Compound & Symmetry & System & Functional & Remark & Total energy minus that of the run with ferromagnetic starting moments [meV per Ni atom] \\
\hline
CsRbCdNiF6 & F-43m & spins alternating (111) planes & HISS & doubtful: it includes the strain energy of another functional's geometry & -0.83 \\
rock-salt nickel(II) oxide & - & spins alternating (001) planes & LDA & doubtful: it includes the strain energy of another functional's geometry & -19.33 \\
Ca2NiO4 & I4/mmm & no spin & RPA@r2SCAN & - & 10.13 \\
MgNi2O4 & I4_1/a & no spin & LDA+U & doubtful: it includes the strain energy of another functional's geometry & 1012 \\
Sr2NiO2Cl2 & I4/mmm & no spin & LDA & doubtful: it includes the strain energy of another functional's geometry & 23.93 \\
double perovskite La2NiPtO6 & - & no spin & PBEsol & - & 417.0 \\
Ni5In & Cmmm & spins alternating (100) planes & PBEsol & - & 4.66 \\
K2NiPbO4 & P2/m & spins alternating (010) planes & HSE06 & doubtful: it includes the strain energy of another functional's geometry & 1.59 \\
Pt2NiZn & I4/mmm & no spin & HSE06 & doubtful: it includes the strain energy of another functional's geometry & 860.0 \\
LaNi2S4 & I4_1/a & no spin & PBEsol+U & doubtful: it includes the strain energy of another functional's geometry & 2.90 \\
PtPd3Ni4 & Cm & no spin & N12 & doubtful: it includes the strain energy of another functional's geometry & 57.13 \\
PtNi8 & I4/mmm & no spin & vdW-DF-C09 & doubtful: it includes the strain energy of another functional's geometry & 43.27 \\